Simulation summary

When CoHfO3 (R-3) is calculated with r2SCAN+U, the magnetic moment is 0.00 Bohr magnetons per atom.